First-principles data

Within r²SCANh, KMnS2 [Pnma] is found to have a largest site-resolved magnetic moment of 3.70 μB, a magnetic polarization J of 0.00 T and an energetic preference for ferromagnetism over the lowest-lying alternative ordering of -68 meV per magnetic atom.

Within DFT-r2SCAN, the manganese monogermanide (10-10) surface [P63/mmc] is found to have a γ_surf of 1.25 J m-2.

SrBeI4 [P21/c] was studied in r²SCAN+rVV10, where its magnetic moment per atom equals 0.00 μB per atom.

Within DFT-r2SCAN, Nb4W2AgBi [Cmcm] is found to have a shear modulus G of 26 GPa and a Young's modulus E of 74 GPa.